[r²SCAN] low-density a-InGaZnO4 (ρ = 5.24 g/cm³), O atom (bonded to 2 Ga and 1 Zn; 3.06 Å from the defect) at interstitial H (charge -1; as a hydroxyl; nearest metals Zn at 2.4 Å, In at 2.7 Å, Zn at 2.8 Å, In at 2.9 Å and In at 2.9 Å) (remark: such values missed their lab check; a learned potential made the glass; it may ionize in a larger cell; metals trap two of the electrons, and in HSE06 such forms are almost never as stable as charge +1; the sign means little, as η is near 1): ¹⁷O quadrupole coupling C_Q (eQV_zz/h) = 5.65 MHz, asymmetry ηQ of the quadrupole coupling tensor = 0.90
[HSE06 on r2SCAN geometries] amorphous mixed oxide of indium, gallium and zinc in the atomic proportions 2:1:1, O atom (bonded to 1 In and 3 Zn at 2.01 to 2.13 Å), defect-free, quenched sample 1 (remark: such values missed their lab check; a learned potential made the glass): ¹⁷O quadrupole coupling C_Q (eQV_zz/h) = -3.51 MHz